Within RPBE, NbTiSi4 [F222] (-3.6% biaxial strain in the (010) plane) is found to have a density of states within about 0.2 eV of the Fermi level of 0.264 states/eV per atom.